Al₂Mo₃Ti₃ (R32), neutral Ti-on-Al antisite defect, 32-atom cell, chemical potentials of the pure elements by GGA-PBEsol => defect formation energy 0.71 eV
Pb₄SSe₃ (Cmmm) by r²SCAN => a-axis length 8.666 angstrom, cell parameter along the b axis 12.26 angstrom, unit-cell parameter c 4.333 angstrom